DFT results

AlI4 (P2_1); rev-vdW-DF2; formation energy per atom -0.47 eV/atom
CaLi (Pm-3m); LDA; computed band gap 0.00 eV
Pb5Ba3S8 (P1); r2SCAN+rVV10; formation energy per atom -1.33 eV/atom
PdY (Cmcm); r2SCAN; smallest principal value of the phonon-limited resistivity tensor at room temperature 10.90 μΩ cm